Computed values

Within r2SCAN, InTaO2 (P-1) is found to have a net spin moment of 0.00 μB/atom. Within r2SCAN, Ni3Mo8N12 (P312, no. 149) is found to have a formation energy of -0.40 eV per atom. GeTc2O6 (P42/mnm, no. 136) was studied in r2SCANh, where its largest local moment equals 1.65 μB, its saturation magnetisation μ_0M_s equals 0.00 T and its energy of the lowest non-ferromagnetic order relative to the ferromagnetic state equals -164 meV per magnetic atom. Within r2SCAN+rVV10, SnNb2O5 (P21/c) is found to have a volume of 13.5 Å³ per atom. Within r2SCAN, Ca2Fe6O11 (R-3m, no. 166) is found to have a shear elastic modulus of 28 GPa and a tensile modulus of 76 GPa. Within HSE06, Ca2AsI (Fd-3m) is found to have a net spin moment of 0.00 μB/atom. CoMnO4 (I41md) was studied in r2SCAN, where its net spin moment equals 0.17 μB/atom. Within the RPA on a reaction (on r2SCAN's orbitals), SbAsS3 (P-1, no. 2) is found to have a RPA energy release (−ΔE) for the O2 uptake reaction of 3.82 eV per molecule. Within r2SCAN, YFe2SiC (Cmcm) is found to have a density of 5.89 g/cm^3, a ΔE vs. competing phases of -12 meV atom⁻¹, a cohesion energy of 5.59 eV per atom and a density of states at the Fermi energy of 0.35 per eV per atom. Within r2SCANh, GaAlS3 (Cc, no. 9) is found to have a net spin moment of 0.00 μB/atom. Within r2SCAN+rVV10, LaHfSbO5 (P21/c) is found to have a density of 7.59 g/cm^3, a ΔE vs. competing phases of 104 meV atom⁻¹ and a cohesion energy of 6.54 eV per atom. Zr2Fe2Sn (P4/mbm) was studied in PBEsol, where its shear elastic modulus equals 56 GPa and its tensile modulus equals 148 GPa. LuV2O6 (P-1, no. 2) was studied in r2SCAN+U, where its volume equals 11.7 Å³ per atom. Within r2SCAN+rVV10, GaP3N6 (Pna21) is found to have a formation energy of -0.53 eV per atom. V3O4 (I41/amd) was studied in r2SCAN, where its volume equals 10.7 Å³ per atom. Within r2SCAN+U+rVV10, PbMnZrO5 (P4/nmm, no. 129) is found to have a calculated E_g of 0.78 eV. Ga2SbAs (I-42d) was studied in G0W0@r2SCAN (with r2SCAN's spin-orbit coupling added), where its calculated spin-orbit-corrected G0W0 minimum direct gap equals 0.93 eV and its calculated direct QP gap minus fundamental QP gap (G_0W_0, SOC included) equals 0.00 eV. Within the learned potential PET-MAD, at its own relaxed structure and not DFT's, Sr2GeO4 (strontium orthogermanate) (P21/m, no. 11) is found to have an equilibrium volume predicted by a machine-learned interatomic potential of 15.22 Å³ per atom, a MLIP formation energy (MLIP-relaxed structures) of -2.669 eV per atom and a formation energy with respect to competing phases, with relaxations and energies from the same ML interatomic potential of 90 meV atom⁻¹. Within r2SCAN, Na4Sn2OsVO12 (P-1, no. 2) (remark: the magnetic order is undecided) is found to have a largest local moment of 0.41 μB, a saturation magnetisation μ_0M_s of 0.05 T and an energy of the lowest non-ferromagnetic order relative to the ferromagnetic state of 0.0 meV per magnetic atom. Zr2FeNi (Pmma, no. 51) was studied in r2SCAN, where its bulk modulus K equals 126 GPa. Bi2NiMnO6 (C2/c) was studied in classical Monte Carlo in a field (on HSE06's couplings and r2SCAN+U's moments), where its peak volumetric MCE entropy change (ΔB = 5 T) equals 28 mJ/(cm³ K) and its peak isothermal entropy change in a 5 T field equals 3.2 J/(kg K). Within r2SCAN, Cr2S3 (chromium sesquisulfide) (R-3c, no. 167) is found to have a current spin polarization P (maximized over direction) of 0.00 %, a largest altermagnetic splitting between spin-up and spin-down bands of 0.00 eV, a mean altermagnetic spin-splitting energy ⟨ΔE⟩ of 0.000 eV and an energy of the lowest non-altermagnetic order relative to the lowest altermagnetic order of -74.3 meV per magnetic atom. Within r2SCAN, LaTcO2N (0 1 0) (Pnma, no. 62) is found to have a surface formation energy of 1.32 J/m^2. HoCoFeCl7 (C2) was studied in r2SCAN+U+rVV10, where its formation energy equals -1.72 eV per atom.